Crystal & Theory & Remark & Vibrational thermal conductivity at 600 K in the Allen–Feldman model [W m-1 K-1] \\
\hline
non-crystalline Si31.7Ge1.7O66.7 & r2SCAN+rVV10 & a learned potential made the glass; the cells have voids; this method failed its lab check; its conductivities tend to be low & 1.09 \\